Computed values

[HSE06] BaCdS2 (space group Pnma): calculated minimum vertical gap between the valence and conduction bands = 2.64 eV
[r²SCAN+rVV10] trigonal Mg2Cd2O3(OH)2 (space group P-3m1, trigonal): volume = 10 Å³ per atom
[PBE] Pt2P (space group Fm-3m): volume = 16 Å³ per atom
[r²SCAN+rVV10] RbGe2Br3Cl2 (space group Ama2): enthalpy of formation = -1.1 eV per atom
[HSE06] trigonal Ga2ZrS4 (gallium zirconium sulfide) (space group P3m1, trigonal): calculated band gap = 1.1 eV
[r²SCAN] rhombohedral Cs2TiW3O12 (cesium titanium tungsten oxide) (space group R-3m, rhombohedral): net spin moment = 0.0 Bohr magnetons per atom
[r²SCAN] orthorhombic Sc-Mn-Rh compound Sc2Mn3Rh (space group Cmcm, orthorhombic): net spin moment = 0.0 Bohr magnetons per atom
[r²SCAN+U] monoclinic BaMnO2 (barium manganese oxide) (space group P2_1/m, monoclinic): net spin moment = 0.0 Bohr magnetons per atom
[r²SCAN+U] monoclinic CuNiF5 (copper nickel fluoride) (space group C2/c, monoclinic): calculated band gap = 0.6 eV
[r²SCAN] IrO(OH) (space group R3m): volume = 10 Å³ per atom
[r²SCAN] CaMnAs2 (space group Imm2): crystal density = 4.78 g/cm^3, E_compound − E_competing phases = 5 meV/atom, atomization energy per atom = 3.66 eV per atom, electronic DOS g(EF) = 0.05 per eV per atom
[HSE06] cubic PbHfO3 (space group Pm-3m, cubic): enthalpy of formation = -2.5 eV per atom
[HSE06] LuAc2ScO6 (space group P21/c): calculated minimum vertical gap between the valence and conduction bands = 5.69 eV, crystal density = 8.75 g/cm^3, E_compound − E_competing phases = 11 meV/atom
[PBE] CaLa2TiO6 (space group P21/c): enthalpy of formation = -3.3 eV per atom
[r²SCAN] orthorhombic NaThFeH5 (sodium thorium iron hydride) (space group Imm2, orthorhombic): enthalpy of formation = -0.4 eV per atom
[HSEsol] NaSc2InSe4 (space group C2/m): calculated band gap = 1.4 eV